compound  symmetry  case  lab value  functional  remark  result
La5CuSb3  P6_3/mcm, No. 193  -  -  DFT-PBEsol  -  ρ_calc 7.22 g/cc; decomposition energy ΔEd (compound minus competing phases) 21 meV atom⁻¹; DOS at EF 1.16 per eV per atom
SiSe2  I-42d  B on Si's site  -  r²SCAN, against HSE06's band edges  -  acceptor ionization energy ΔEA from the valence band edge 2.24 eV; depth of the defect's deepest level from the nearer band edge 1.51 eV
Bi2Pt2AuTe4  C2/m  -  -  r²SCAN+D4  -  compression modulus 52 GPa
NiPdF8 (100) surface  C2, No. 5  non-spin-polarized  -  r²SCAN+rVV10  -  surface energy σ 0.7 J m-2
Ni21In2P6  Fm-3m, No. 225  -  -  DFT-r2SCAN  -  volume 11 Å³ per atom
Pd2WTe6  P-31m, No. 162  -  -  rev-vdW-DF2  the magnetic order is undecided  maximum atomic magnetic moment μ_max 0.62 μ_B; magnetic polarization J 0.05 T; magnitude of the spin polarisation P at the Fermi energy 10 %; energy advantage of parallel spin alignment over the best alternative arrangement 2 meV per magnetic atom
Ca8Pa7TeF48  Fm-3m  -  -  DFT-PBEsol  the magnetic order is undecided  maximum atomic magnetic moment μ_max 0.77 μ_B; magnetic polarization J 0.06 T; energy advantage of parallel spin alignment over the best alternative arrangement 0.0 meV per magnetic atom
Hg9Cd11Te4S16  P-4  neutral Cd vacancy, Cd-rich  -  r²SCAN+rVV10  -  E_f 3.1 eV
ordered As2Te0.5Se2.5  Cm, No. 8  -  -  r²SCAN+rVV10  -  enthalpy of formation -0.1 eV/atom
PbSc2O4  Pnma, No. 62  -  -  DD-r²SCANH with spin-orbit coupling  -  theoretical energy band gap 3.8 eV
ordered K0.5Na0.5LaVO4  P2_1/m, No. 11  -  -  DFT-r2SCAN  -  total magnetic moment per atom 0.0 Bohr magnetons per atom
Y4Rh3 (100) surface  I-43d, No. 220  -  -  DFT-r2SCAN  perhaps lowered by a distortion  surface energy σ 1.2 J m-2
Ca3V2O8  I4_122, No. 98  -  Ca3V2O8 (R3c): formation enthalpy = -3782.5 kJ/mol (298 K)  DFT-r2SCAN  -  enthalpy of formation -3.1 eV/atom
Ca4AgAsSe2  I4/mmm, No. 139  -  -  r²SCAN+rVV10  -  theoretical energy band gap 1.7 eV
MgPt4Ga (001) surface  I4/mmm, No. 139  -  -  DFT-r2SCAN  -  surface energy σ 1.4 J m-2
Ba3SrAg8Si4S16  P222  -  -  r²SCAN+rVV10  -  total magnetic moment per atom 0.0 Bohr magnetons per atom
Bi2MgTe4  Fd-3m, No. 227  neutral vacant magnesium site  -  r²SCAN+rVV10  -  ΔM_tot per vacancy 0.00 μ_B
calcite LuBO3  -  -  -  DFT-r2SCAN  -  total magnetic moment per atom 0.0 Bohr magnetons per atom
Cd4Al6O13  Iba2, No. 45  -  -  DFT-r2SCAN  -  enthalpy of formation -2.5 eV/atom
Ac2GaN3  Pnma  -  -  r²SCAN+rVV10  -  modulus of rigidity 66 GPa; E 167 GPa
KPtGa6 (101) surface  P4/mmm, No. 123  -  -  r²SCAN+rVV10  -  surface energy σ 0.9 J m-2
GaSiO3  P-31m, No. 162  -  -  DFT-r2SCAN  -  total magnetic moment per atom 0.0 Bohr magnetons per atom
NiCrO4  Cmcm, No. 63  -  -  r²SCAN+U+rVV10  -  total magnetic moment per atom 0.0 Bohr magnetons per atom
Sr3GaTe4  R-3m, No. 166  -  -  DFT-r2SCAN  -  compression modulus 28 GPa